Simulation summary

- OsK₂Cs₂O₄ (No. 12): DFT-HSE06 theoretical band gap 2.01 eV